TaW (010) [Imma], d$_{slab}$ = 9.1 Å / MACE-MPA-0 (machine-learned potential) / surface energy 2.9 J/m2
tantalum carbide (11$\bar{2}$0) [P6$_3$/mmc], d$_{slab}$ = 3.7 Å / GGA-PBE / surface energy 2.2 J/m2 [observed: TaC (phase not stated): mean surface energy 1.29 J/m² (1373 K)]